Simulation summary

1. rhombohedral Ba₃Ca₃Bi₂SbH₃ in R32, pressurized to 4 GPa: r2SCAN meta-GGA lowest optical phonon frequency at Γ (imaginary shown as negative) 46.81 cm^-1
2. trigonal Hg₃Se₂Te in P3m1: PET-OMAD-S (machine-learned potential) lowest optical phonon frequency at Γ (imaginary shown as negative) 13.43 cm^-1
3. monoclinic KMgCuS₂ in P2/c, pressurized to 4.5 GPa: r2SCAN meta-GGA lowest optical phonon frequency at Γ (imaginary shown as negative) 24.25 cm^-1
4. tetragonal Mn₄AlC in I422: r2SCAN meta-GGA lowest optical phonon frequency at Γ (imaginary shown as negative) 132.9 cm^-1
5. rhombohedral Mg₅S₂Se₂Te in R3m: DFT (PBEsol) lowest optical phonon frequency at Γ (imaginary shown as negative) 29.12 cm^-1, ε∞ (isotropic average) 4.793, directionally averaged long-wavelength refractive index 2.189
6. cubic CdZrCu₄ in F4̄3m: PET-OMat-S (machine-learned potential) lowest optical phonon frequency at Γ (imaginary shown as negative) 105.4 cm^-1
7. bismuthinite (Bi2S3) in Pnma: PET-OMat-S+D3(BJ) (machine-learned potential) lowest optical phonon frequency at Γ (imaginary shown as negative) 35.68 cm^-1
8. monoclinic BaBiO3 in C2/m: MACE-MPA-0 (machine-learned potential) lowest optical phonon frequency at Γ (imaginary shown as negative) 27.70 cm^-1